DFT results

r2SCAN+rVV10 run on F-43m CuBr(110) on F-43m SiGe(110), fit 2 (remark: this method missed its lab check) finished: valence offset (film less substrate) = 0.26 eV, conduction offset (film less substrate) = 0.45 eV
r2SCAN+rVV10 with HSE06 band edges run on Ba4Sb2O(001) [I4/mmm]/Cs2O(0001) [R-3m] heterointerface finished: valence offset (film less substrate) = -0.49 eV, conduction offset (film less substrate) = -1.80 eV